Calculated properties

When a periodically ordered alloy containing 1 Pd_Cu per 16 Cu lattice sites in Cu (Fm-3m) (neutral Cu₁₅Pd cell with Im-3m symmetry, [110] tension, lateral contraction and shears free to relax) is calculated with DFT-r2SCAN, the true stress in tension at 1% strain is 1.45 GPa, the true stress in tension at 2.5% strain is 3.13 GPa, the true stress in tension at 5% strain is 4.79 GPa, the true stress in tension at 6.2% strain is 5.21 GPa, the true stress in tension at 7.5% strain is 5.32 GPa and the true stress in tension at 8.8% strain is 5.17 GPa.
We ran DFT-r2SCAN on an ordered alloy with Sb on 1 of 16 W sites in W (Im-3m) (neutral W15Sb cell of symmetry Pm-3m, in tension along [100], other stresses relaxed) and found that its true stress in tension at 15% strain is 25.1 GPa and its true stress in tension at 17.5% strain is 24.2 GPa.